compound & case & functional & remark & result \\
\hline
cubic TiN(100) on top of monoclinic Bi2Se3O10(11-1) & - & r²SCAN+rVV10 & - & shortest distance across 2.05 Å; interface dipole -1.05 eV \\
tetragonal CdSiAs2(110)/tetragonal InGaP2(112) [zincblende (110)], coincidence cell 3 & - & r²SCAN+rVV10 & not checked against measurements & valence offset (film less substrate) 0.16 eV; conduction offset (film less substrate) -0.11 eV \\
tetragonal Sr4P2O(001) on top of orthorhombic Ag3PS4(100) & - & r²SCAN+rVV10 & - & work of separation 0.97 J/m²; shortest distance across 2.36 Å; interface dipole -0.61 eV \\
a-Si0.7Zn0.3O1.7 on top of monolayer WS2 & - & r2SCAN & a learned potential made the glass; this method failed its lab check & insulator density 2.815 g/cm³; insulator's optical permittivity 2.365 \\
amorphous P0.7Y0.3O2.2 on GaN & - & r2SCAN & a learned potential made the glass & insulator density 2.686 g/cm³; insulator's optical permittivity 2.313 \\
cubic Co(100)/rhombohedral AlF3(01-12) stack & - & r²SCAN+rVV10 with HSE06 band edges & this method failed a lab check: a barrier's change between two metals on one substrate & electron barrier 1.99 eV; hole barrier 8.76 eV \\
crystalline Nb3Zn on a-ZrO2 & - & r2SCAN & a learned potential made the glass & work function of the parted electrode 4.201 eV; unrelaxed work of separation 3.182 J/m² \\
Si_Ga at the Pd(001)/GaN(0001) interface & areal density 1.42 × 10¹⁴ cm⁻² & HSE06 & carriers limit the shift; a coarse k-mesh; a lone dopant may differ; an idealized interface; the same calculation in r2SCAN failed its lab check on Si and Ge & shift of the electron barrier (doped less clean) -0.68 eV \\
hexagonal NbN(10-10) on top of cubic AlP(110) & - & r²SCAN+rVV10 & - & shortest distance across 1.79 Å; interface dipole 1.13 eV \\
hexagonal AuSn(0001) on top of orthorhombic CsO(010) & - & r²SCAN+rVV10 & - & shortest distance across 2.22 Å; interface dipole 2.32 eV \\
crystalline RuW on a-Al2O3, with 4.5 interfacial O atoms per nm² & - & r2SCAN & a learned potential made the glass & work function of the parted electrode 5.250 eV; unrelaxed work of separation 2.129 J/m² \\
orthorhombic RuAs2(010) on top of hexagonal InN(10-10) & - & r²SCAN+rVV10 & - & work of separation 1.08 J/m²; shortest distance across 1.89 Å; interface dipole 0.37 eV \\